First-principles data

According to one-shot HSE06 on r²SCAN+rVV10 orbitals and geometries, an unsupported 8-cation-layer ZrO2 (112) slab cleaved from the tetragonal P42/nmc phase (indices based on a 3.6 × 3.6 × 5.2 Å unit cell, +3% in-plane biaxial strain, no adsorbates) (remark: not checked against measurements) has an energy of the bulk counterpart under the same strain above the strain-free bulk P21/c phase of 144.6 meV per cation.
According to r²SCAN+rVV10, an antipolar Pbca Hf0.5Zr0.5O2 (100) slab in vacuum (6 cation layers) (-3% equibiaxial strain, adsorbate-free, plane-by-plane Hf/Zr alternation, hkl relative to a 10.0 × 5.2 × 5.1 Å cell) (remark: not checked against measurements) has an energy of the bulk counterpart under the same strain above the strain-free bulk P21/c phase of 104.8 meV per cation.